Ta interstitial at the 1/2⟨111⟩ edge dislocation in Ta (Im-3m, No. 229) (b = 1/2⟨111⟩, line direction ⟨112⟩, slip plane (110), defect spacing of 8.0 Å along the line) was studied in PBEsol, where its separation between the most favourable binding site and the centre of the dislocation core equals 1.7 Å and its excess Voronoi volume of its most stable site in the clean dislocation core equals 7.2 %.
Interstitial Nb at the 1/2⟨111⟩ edge dislocation in Nb (Im-3m) (Burgers vector 1/2⟨111⟩, line along ⟨112⟩, glide plane (110), one defect per 8.0 Å of line) was studied in PBEsol, where its separation between the most favourable binding site and the centre of the dislocation core equals 1.6 Å and its excess Voronoi volume of its most stable site in the clean dislocation core equals 6.3 %.
The C vacancy at the Si core of the 30° Shockley partial in SiC (F-43m) (Burgers vector 1/6⟨112⟩, line along ⟨110⟩, glide plane (111), core structure: glide set, with its core atoms paired along the line, one defect per 12.3 Å of line) was studied in r2SCAN, where its distance of the lowest-energy site from the dislocation core centre, charge state +1 equals 1.6 Å and its Voronoi excess volume, before segregation, of its most favourable core site at charge +1 equals -1.8 %.
Within r2SCAN, a vacant P site at the P-core 90° Shockley partial dislocation in InP (F-43m, No. 216) (Burgers vector 1/6⟨112⟩, line along ⟨110⟩, glide plane (111), core structure: glide set, with the double-period reconstruction, one defect per 16.7 Å of line) (remark: a neighbour fills the vacancy at the core or in the bulk) is found to have a distance of the lowest-energy site from the dislocation core centre, charge state -1 of 0.6 Å.